Calculations on migration of the lithium interstitial in Al<sub>2</sub>O<sub>3</sub> (θ-phase, 1+ charge state) with DFT-HSE06 (remark: this method missed its lab check) yield a diffusion barrier along [0 1 0] of 0.37 eV. Calculations on migration of the sulfur interstitial in SnO<sub>2</sub> (rutile, 2+ charge state) with RPA+ on r2SCAN's orbitals (remark: this method missed its lab check) yield a diffusion barrier along [0 0 1] of 1.25 eV. With RPA+ on r2SCAN's orbitals, we obtain for vacancy-mediated zinc diffusion on the aluminum sublattice in AlAs (zinc-blende, 4- charge state) (remark: The guest and the vacancy have formal charges of one sign, so they may repel, and be kept together only by the definition; this method missed its lab check) a three-dimensional diffusion barrier of 1.79 eV. Calculations on S migration by the interstitial mechanism in ZnTe (zinc-blende, charge -2) with RPA+ on r2SCAN's orbitals (remark: this method missed its lab check) yield a three-dimensional diffusion barrier of 0.94 eV.